Simulation summary

At the r2SCAN+rVV10 level, the surface formed by adsorbing HCl on bare Cu<sub>2</sub>O(111) at an areal density of 2.4 nm⁻² (1.24 nm² cell) (remark: a rebuilt layer, which a real surface needn't reach; from a provisional projection) shows a mean H-O ICOHP (added H bonded to 1 O) of -9.21 eV and a mean H-O bond order ICOBI (added H bonded to 1 O) of 0.77.
At the HSE06 on r2SCAN geometries level, an O atom (bonded to 1 Ga and 3 Zn; 3.84 Å from the defect) at interstitial H (charge -1; as a hydroxyl; nearest metals Zn at 2.4 Å, Zn at 2.5 Å, Ga at 2.6 Å, Zn at 2.7 Å and Ga at 3.2 Å) in a-GaZnO (Ga:Zn = 1:2) (remark: such values missed their lab check; a learned potential made the glass; the structure isn't a minimum in HSE06; metals trap two of the electrons, and in HSE06 such forms are almost never as stable as charge +1; includes a lasting rearrangement of the glass) shows a quadrupole coupling C_Q of ¹⁷O of -2.45 MHz.
At the r2SCAN level, an In atom (bonded to 6 O; 3.95 Å from the defect) at an O vacancy with one H 2.5 Å away (charge -1; as H on metal; the missing O was bonded to 3 In; the metals nearest to the vacant site are In at 1.7 Å, In at 2.0 Å, In at 2.5 Å, In at 3.3 Å and In at 4.0 Å) in amorphous In2O3 (remark: not checked against measurements; a learned potential made the glass; it may ionize in a larger cell; metals trap two of the electrons, and in HSE06 such forms are almost never as stable as charge +1; without the cell's charged background, about 0.2 eV higher per unit of positive charge; with the core hole its sign may differ) shows an initial-state In 1s binding-energy shift (relative to its element's mean in the defect-free film) of -0.05 eV and an initial-state In 1s binding-energy shift (relative to the same atom without the defect) of 0.03 eV.
According to rev-vdW-DF2, an ordered monolayer of the sulfonic acid C10H5F17O3S (R-SO3H → RSO3* + ½ H2, R = 1H,1H,2H,2H-perfluorodecyl) on bare Mo(110) (2.86 molecules per nm², 1 per cell) (remark: this kind of calculation missed its lab check; such changes were mostly too negative) has a change in work function on coating of -1.58 eV.
At the r2SCAN level, wurtzite GaN with In on 8.33% of the cation sites ((0001) film at +1% biaxial strain, one quasi-random Ga44In4N48 cell, uniform polarization reversal through the layered hexagonal structure) (remark: the same calculation in r2SCAN+rVV10 missed its lab check; real films switch at far lower fields) shows an intrinsic coercive field from the path's steepest slope (forward) of 41.6 MV/cm and an intrinsic coercive field from the path's steepest slope (backward) of 41.6 MV/cm.
According to LDA, Ag-doped polar orthorhombic HfO<sub>2</sub> (Pca2₁) with Ag on 6.25% of cation sites and charge-compensating vacancies on 4.69% of O sites (stress-free, one quasi-random Hf30Ag2O61 cell) (remark: not checked against measurements; uncertain, as one strain is very soft) has a Hill bulk modulus of 183 GPa and a Hill shear modulus of 69 GPa.
At the HSE06-D3(BJ)//r2SCAN+rVV10 with a ωB97M-V cluster correction level, the reaction N-Ta(NH2)(NMe2)3* + NH3 → N-Ta(NH2)2(NMe2)2* + HNMe2 (co-reactant's ligand exchange; following N-H* + Ta(NMe2)5 → N-Ta(NMe2)4* + HNMe2 and then N-Ta(NMe2)4* + NH3 → N-Ta(NH2)(NMe2)3* + HNMe2; the grafted Ta is bonded to one NH of the surface) on β-Si3N4(0001) with 6.0 NH2 and 6.0 NH per nm² (1.50 nm² cell) (remark: r2SCAN+rVV10 missed its lab check on barriers) shows an activation barrier (from the adsorbed state) of 0.92 eV, a transition-state energy (relative to the separated reactants) of 0.47 eV, a reverse barrier (from the adsorbed products) of 0.52 eV and an overall barrier (largest rise from any state to a later one, desorption included) of 0.92 eV.
According to r2SCAN with semicore states, an O atom (bonded to 2 Ga and 2 Zn at 1.85 to 2.09 Å) in a-GaZnO (Ga:Zn = 1:1) (defect-free, quenched sample 4) (remark: such values missed their lab check; a learned potential made the glass) has a quadrupole coupling C_Q of ¹⁷O of -3.10 MHz.
According to rev-vdW-DF2//r2SCAN+rVV10, the reaction S-H* + WF6 → S-WF5* + HF (first ligand exchange) on Ge(100)-(2×1), with one SH and one H on each dimer, and every SH on the same side of the row (1.28 nm² cell) (remark: r2SCAN+rVV10 missed its lab check on barriers) has an activation barrier (from the adsorbed state) of 0.98 eV, a transition-state energy (relative to the separated reactants) of 0.74 eV, a reverse barrier (from the adsorbed products) of 0.46 eV and an overall barrier (largest rise from any state to a later one, desorption included) of 0.98 eV.
At the RPBE level, a near-interface O dangling bond back-bonded to three Hf for amorphous HfO<sub>2</sub> on monolayer MoS<sub>2</sub> (1.4 Å into the amorphous HfO2 from interface 2, total charge 0, reaction: O-H + H′2 → O-H′ + HH′) (remark: one path at one site in one model; not checked against measurements) shows a reaction energy (final less initial state) of 0.00 eV.
According to rev-vdW-DF2//r2SCAN+rVV10, initially bare Al(100), after adsorbing 12.6 Br per nm² (1.27 nm² cell) (remark: a rebuilt layer, which a real surface needn't reach; r2SCAN+rVV10 missed its lab check on level shifts) has a work function of 5.49 eV and a change in work function from the unmodified surface of 1.05 eV.
At the RPBE on rescaled r2SCAN geometries level, interstitial Ar (Ar<sub>i</sub>) in cubic trinickel silicide in Pm-3m (another low site, Ar takes a site of Si and pushes that atom out, Ar next to 10 Ni and 2 Si, host Si displaced off the lattice sites, 0.53 Å from the nearest ideal Si site) (remark: not checked against measurements; the lowest interstitial has a host atom off its site, which may take a high barrier to reach; the small cell strains the interstitial, raising its energy) shows a relative energy (above r2SCAN's most stable site, which has Ar next to 11 Ni and 1 Si, one Si atom moved from its own site to a site of Ni, host Ni displaced off the lattice sites; without zero-point energy) of 0.00 eV.
At the PBEsol on r2SCAN geometries level, vacancy-assisted Ca migration in hexagonal zirconium diboride in P6/mmm (on Zr's site, paired with a vacancy of Zr) (remark: not checked against measurements; may not be converged with the cell's size) shows a solute-vacancy binding energy (positive if they attract) of -0.35 eV.
According to r2SCAN+rVV10, the band of the antisymmetric Si-Cl stretch of Cl bonded to Si (3 modes per cell) at the reacting site before the step O-H* + O-Si(SiCl3)Cl2* → (O)2Si(SiCl3)Cl* + HCl (earlier: Si2Cl6 binds at O-H and loses Cl as HCl; SiCl3 = trichlorosilyl) on amorphous InGaZnO<sub>4</sub> surface carrying 6.9 × 10¹⁴ OH/cm² (1.2 nm² cell) (remark: one small patch, and a learned potential made the glass) has a mean length of the stretching bonds of 2.051 Å, a Cartesian force constant between the bond's two atoms (along the bond) of 14.4 eV/Å² and a share of the named motion in the band of 78 %.
At the PBEsol on r2SCAN geometries level, an Mo atom inserted into amorphous ZrSiO<sub>4</sub> (charge 0, mean over cells) (remark: not checked against measurements; a learned potential made the glass) shows a barrier to migrate 10 Å from its lowest site of 2.59 eV.
According to r2SCAN+rVV10, wz-ZnO:Na,In with 25% Na and 25% In as percentages of all cation sites (stress-free, one quasi-random Zn24Na12In12O48 cell, uniform polarization reversal through the layered hexagonal structure) (remark: not checked against measurements) has an energy of the reversed state relative to the start, with the dopants left in place of -4.8 meV per formula unit and a spontaneous polarization (half the charge switched along c) of 55.2 μC/cm².
At the HSE06 level, O vacancy in the vicinity of the a-Al<sub>2</sub>O<sub>3</sub>/a-ZrO<sub>2</sub> interface (2.0 Å into the amorphous ZrO2 from interface 1, at a site bonded to 3 Zr) (remark: one site in one model) shows a net spin moment (charge state +1) of 1 μB, a shortest distance across the vacancy, Zr-Zr (charge state +1) of 3.56 Å and a largest Hirshfeld spin of one atom, on Zr (charge state +1) of 0.43 μB.
At the HSE06 on r2SCAN+rVV10 geometries level, h-BN-like ZnS with 33.3% Ca substitution on the cation sublattice, layers constrained to be planar (stress-free, one quasi-random Zn32Ca16S48 cell) (remark: this method missed its lab check) shows a theoretical band gap (counting any defect levels) of 2.94 eV.
According to HSE06, Ca on Ga's site next to Cd on Ga's site in wurtzite GaN in P63mc (in its lowest form at each charge) (remark: the spin is unsure; not checked against measurements) has a lowest principal value of the elastic dipole (positive if it expands the crystal) (charge +1, Fermi level at the valence band top) of 20.5 eV, a middle principal value of the elastic dipole (positive if it expands the crystal) (charge +1, Fermi level at the valence band top) of 24.4 eV and a highest principal value of the elastic dipole (positive if it expands the crystal) (charge +1, Fermi level at the valence band top) of 30.6 eV.
According to B3LYP-D4/C-PCM with no outer waters, [Ta(C<sub>9</sub>H<sub>6</sub>NO)(OH)<sub>4</sub>](aq) (distorted octahedral, singlet, ligand bound by 1 phenolic O and 1 ring N; ligand, in any protonation state: 8-hydroxyquinolinate) has a bond length from Ta to the ligand's phenolic O of 2.035 Å, a bond length from Ta to the ligand's ring N of 2.339 Å, a shortest bond length from Ta to hydroxide of 1.934 Å and a longest bond length from Ta to hydroxide of 1.973 Å.
At the rev-vdW-DF2//r2SCAN+rVV10 level, the reaction Ga(CH3)3(g) → Ga(CH3)2* + CH3* (dissociative adsorption; Ga(CH3)2 goes to the N atom and CH3 to the In atom) at two bonded surface atoms (bare In and bare N) on InN(11-20) clean surface (1.40 nm² cell) (remark: r2SCAN+rVV10 missed its lab check on barriers; a barrierless path may exist) shows an activation barrier (from the adsorbed state) of 0.15 eV, a transition-state energy (relative to the separated reactants) of -1.36 eV and a reverse barrier of 0.50 eV.
According to DD-PBE0 on HSE06 geometries, a pair made of Cu at the Zn position and Li at the Zn position (Cu<sub>Zn</sub>–Li<sub>Zn</sub>) in zinc(II) oxide (charge -1, spin 1/2, about Cs symmetry, nucleus: O with 1 Cu at 1.86 Å, 2 Zn at 1.94 Å and 1 Li at 2.03 Å, 1.86 Å from the atom with the most spin) has an isotropic ¹⁷O hyperfine coupling a of -32.8 MHz, an axial ¹⁷O hyperfine coupling b (A∥ = a + 2b) of -20.7 MHz, a quadrupole coupling eQVzz/h of ¹⁷O of 3.51 MHz and a net spin on the atom (in its Voronoi cell) of 0.120 electrons.
At the r2SCAN+rVV10 with HSE06 band edges level, Cu at the Pb position (Cu<sub>Pb</sub>) in galena (lead(II) sulfide) (remark: this method missed its lab check) shows a highest stable charge of 0.00 e and a lowest stable charge of -1 e.
According to r2SCAN, the recoil ejection of Ti from the surface of TiN(100), initially bare, with N swapped for 2 O at 11.2 nm⁻² (kick along the outward normal to the Ti atom, which has 5 Ti-O bonds to the surface and lies 0.44 Å below the highest atom, 0.71 nm² cell at 0 K) has a mean length of its Ti-O bonds to the surface (before the kick) of 2.04 Å, a Bader charge of the kicked Ti (before the kick) of 2.09 e and a mean Bader charge of the O bonded to it (before the kick) of -1.18 e.